DFT results

Al substituting for Ge or Si at the Ge/Si(001) heterointerface, 1.69×10¹⁴/cm² by DFT-r2SCAN -> energy at the substitutional site in the second Ge atomic layer relative to the main interface site 0.00 eV, energy change on moving the impurity from the main interface site to a substitutional site in the germanium interior -0.10 eV